First-principles data

At the r²SCAN level, Ru2CoNi2Al5(110) (space group P4mm, tetragonal) (4.2 Å slab) shows a surface energy of 2.3 J/m². According to MS-B86bl, the (11-20) surface of TaNiSi (space group R-3m) (7.7 Å film) (remark: doubtful: it includes the strain energy of another functional's geometry) has a surface energy of 2.1 J/m². At the MS-PBEl level, ScZr2P(001) (space group Cmcm, orthorhombic) (12.5 Å slab) (remark: doubtful: it includes the strain energy of another functional's geometry) shows a surface energy of 2.0 J/m². At the r²SCAN level, the (110) surface of FeRhPd (space group P4/nmm) (5.7 Å film) (remark: doubtful: it includes the strain energy of another functional's geometry) shows a surface energy of 2.0 J/m². At the PBEsol level, the (110) surface of Rh2NiAl3 (space group P4/mmm) (8.4 Å film) shows a surface energy of 1.9 J/m². According to MS-B86bl, Mg3PtPd2(110) (space group P4/mmm, tetragonal) (12.7 Å slab) (remark: doubtful: it includes the strain energy of another functional's geometry) has a surface energy of 1.4 J/m². According to SevenNet-0 (machine-learned potential), La3Co(001) (space group Pnma, orthorhombic) (16.2 Å slab) has a surface energy of 0.6 J/m². According to SCAN+rVV10, Ag3In(10-10) (space group P63/mmc, hexagonal) (10.2 Å slab) (remark: doubtful: it includes the strain energy of another functional's geometry) has a surface energy of 0.9 J/m².